Calculated properties

[transition-state theory on rev-vdW-DF2//r²SCAN+rVV10] unterminated a-InGaZnO4 slab, etch step CF4(g) → CF3 (on 1 O) + F (on 1 Ga and 1 Zn) (CF4 breaking its C-F bond), lateral cell size: 1.16 nm² (remark: not checked against measurements; one patch of a glass that a learned potential made): log₁₀[r(1 Torr, 25 °C)/s⁻¹] for reaction from the gas phase (r per free site) = -27.4, log₁₀[r(1 Torr, 250 °C)/s⁻¹] for reaction from the gas phase (r per free site) = -14.6, log₁₀[r(1 Torr, 600 °C)/s⁻¹] for reaction from the gas phase (r per free site) = -7.6, log₁₀ of the surface reaction rate constant k (s⁻¹) from the adsorbed state at 25 °C = -21.3, log₁₀ of the surface reaction rate constant k (s⁻¹) from the adsorbed state at 250 °C = -6.9, log₁₀ of the surface reaction rate constant k (s⁻¹) from the adsorbed state at 600 °C = 0.7
[r²SCAN+rVV10//rev-vdW-DF2] CH2NH adsorbed on Co/Si-terminated CoSi2(110) (remark: the same calculation in rev-vdW-DF2 missed its lab check on binding energies): ΔG_ads (harmonic approximation, 200 °C, 10 Pa) = -0.85 eV, ΔG_ads (harmonic approximation, 300 °C, 10 Pa) = -0.59 eV, ΔG_ads (harmonic approximation, 400 °C, 10 Pa) = -0.33 eV
[G0W0 from r²SCAN + r²SCAN relaxation energies] Zn2SnO4 (space group P4122), Sb on Zn's site, on the 4c site with 4 O neighbours at a mean 1.99 Å (remark: an unsure finite-size correction; a charge may not be stable; the host's gap may be too narrow; not converged with the cell's size; not checked against measurements): (3+/2+) triple donor level above the valence band = 2.03 eV
[GGA-PBEsol] α-Ti (space group No. 194), palladium on a lattice site (Pd_Ti) (remark: this method missed its lab check): ΔEf at a hydrostatic volume change ΔV/V0 = -1.5% = -42 meV, ΔEf at a hydrostatic volume change ΔV/V0 = +1.5% = 42 meV, change in defect formation energy at -2% biaxial strain in the (001) plane = -78 meV, change in defect formation energy at +2% biaxial strain in the (001) plane = 59 meV, strain-induced shift in formation energy, uniaxial stress along [100], ε = -1% = -13 meV, strain-induced shift in formation energy, uniaxial stress along [100], ε = +1% = 8 meV
[B2GP-PLYP-D3(BJ)//ωB97X-D3(BJ)] gas-phase ion-pair formation e⁻ + Ni(CO)2(SMe2) → Ni(CO)2⁻ + Me2S⁺ + e⁻ (remark: not checked against measurements; the double hybrid and the other functionals disagree; spin-contaminated): thermochemical reaction threshold ΔE(0 K) = 11.30 eV
[ωB97M-V//ωB97X-D3(BJ)] gaseous ZrCl(OMe)2, name: chlorodimethoxozirconium (remark: not checked against measurements): vertical ionization energy = 6.70 eV, adiabatic IP = 6.49 eV, electron affinity (vertical) = 0.47 eV, adiabatic EA = 0.56 eV, first VDE of the corresponding monoanion = 0.57 eV
[ωB97M-V//ωB97X-D3(BJ)] gaseous SiFI3, name: fluorotriiodosilane: I 5p contribution to the orbital occupied by the extra electron at the optimized anion geometry = 54 %, Si 3s contribution to the orbital occupied by the extra electron at the optimized anion geometry = 28 %, Si 3p contribution to the orbital occupied by the extra electron at the optimized anion geometry = 12 %, √⟨r²⟩ of the excess-electron orbital at the anion's equilibrium structure = 2.7 angstrom
[transition-state theory on r²SCAN+rVV10] amorphous HfO2 (6.7 OH/nm²) after dissociative adsorption of MoF6 to MoF5* and F* (one surface O transferred to Mo in the relaxed product), reaction MoOF5* + H2 → MoHOF4* + HF, 1.19 nm² supercell, gas pressure 10 Pa (remark: not checked against measurements; a higher saddle may lie on the way; an unconfirmed saddle; one patch of a glass that a learned potential made; the precursor's own reaction is doubtful; with estimated vibrations): log10 of the net rate per site in s⁻¹ at 150 °C, for this reaction in the absence of competing ones = -13.6, log10 of the net rate per site in s⁻¹ at 250 °C, for this reaction in the absence of competing ones = -10.2, log10 of the net rate per site in s⁻¹ at 350 °C, for this reaction in the absence of competing ones = -7.8, log10 of the net rate per site in s⁻¹ at 450 °C, for this reaction in the absence of competing ones = -6.2
[r²SCAN] alpha-AlF3, aluminum-site cobalt (Co_Al): Bader charge on Co for defect charge state q = 0 = 2.03 e, Bader charge on Co for defect charge state q = -1 = 1.57 e
[harmonic transition-state theory on RPBE//rev-vdW-DF2] AlI4(ads) → AlI3(ads) + I(ads) on Al-terminated Al3Ta(110) (remark: a bond is so stretched that an adsorbate may be little more than its pieces): 200 °C forward rate constant, log10(k/s⁻¹) = 12.0, 300 °C forward rate constant, log10(k/s⁻¹) = 12.0, 400 °C forward rate constant, log10(k/s⁻¹) = 12.0
[transition-state theory on HSE06-D3(BJ)//r²SCAN+rVV10 with a ωB97M-V cluster correction] OH-terminated α-quartz SiO2(0001) (geminal silanols, 9.7 OH/nm²), etch step (*O)2SiF(OH) + HF(g) → (*O)2SiF2 + H2O(g) (HF replacing OH), lateral cell size: 1.44 nm² (remark: r2SCAN+rVV10 missed its lab check on barriers): log₁₀[r(1 Torr, 25 °C)/s⁻¹] for reaction from the gas phase (r per free site) = -7.4, log₁₀[r(1 Torr, 250 °C)/s⁻¹] for reaction from the gas phase (r per free site) = -3.4, log₁₀[r(1 Torr, 600 °C)/s⁻¹] for reaction from the gas phase (r per free site) = -1.2, log₁₀ of the surface reaction rate constant k (s⁻¹) from the adsorbed state at 25 °C = -4.9, log₁₀ of the surface reaction rate constant k (s⁻¹) from the adsorbed state at 250 °C = 2.4, log₁₀ of the surface reaction rate constant k (s⁻¹) from the adsorbed state at 600 °C = 6.2
[r²SCAN+rVV10] bare W(110), reaction [C4H9O3P]H* + MoO2Cl2 → [C4H9O3P]MoOCl2(OH)* at a full inhibitor layer of butylphosphonic acid (bound by BuPO3H2 → PC4H10O3* + ½ H2; 5.4 per nm²), less one molecule per cell,, 1.48 nm² cell (remark: not checked against measurements; its electronic state is in doubt; the reference layer relaxed to a lower form; the top may be a constrained point on the way into the layer): transition-state level, with the zero of energy at the separated reactants = -1.10 eV
[r²SCAN-D4/SMD//B3LYP-D4] the aqueous cleavage of the Ge-Si bond of Ge(OSiH3)(SiH3)2-SiH3 (a cluster model of SiGe under its native oxide) by HF2⁻, 3 further explicit waters, etchant at 1 mol/L, associative path (remark: this method missed its lab check): Gibbs free energy of association of the separated reactants into the reactant complex at 25 °C = 27.6 kJ mol⁻¹, first transition-state Gibbs energy referenced to infinitely separated reactants (germanium–fluorine bond formation and 2 hydrogen transfers, 25 °C) = 32.3 kJ mol⁻¹, Gibbs free energy of the intermediate (adduct) relative to the separated reactants at 25 °C = 33.5 kJ mol⁻¹, Gibbs energy of the second transition state relative to the separated reactants (Ge-F forms, Ge-Si breaks and 2 H transfers, 25 °C) = 142.2 kJ/mol, relative free energy of the product complex (PC) at 25 °C, with the sum of the isolated reactants set to zero = -3.5 kJ mol⁻¹
[r²SCAN] added La atom in a-Ta4N5, geometry-optimized from the largest cavities, site average (remark: a learned potential made the glass): Bader charge of La at rest = 1.76 e, volume assigned to lanthanum at rest by Bader partitioning of the charge density = 18.1 Å^3, local moment on the La atom at its resting site = 0.0 μ_B, nearest-neighbour distance from La at its equilibrium position = 2.36 angstrom
[GGA-PBEsol] wurtzite AlN with Lu on 33.3% of the cation sites, stress-free, one quasi-random Al32Lu16N48 cell, single domain (remark: the same calculation in r2SCAN+rVV10 missed its lab check): piezoelectric tensor component d33 = 20.6 pm/V, piezoelectric tensor component d31 = -8.2 pm/V, piezoelectric tensor component d15 = -3.7 pm/V, film piezoelectric modulus d33,f under substrate clamping, along c = 10.79 pm/V
[B2GP-PLYP-D3(BJ)//ωB97X-D3(BJ)] gas-phase ion-pair formation e⁻ + SiCl3(NMe2) → SiCl2(NMe2)⁺ + Cl⁻ + e⁻ (remark: not checked against measurements): thermochemical reaction threshold ΔE(0 K) = 7.74 eV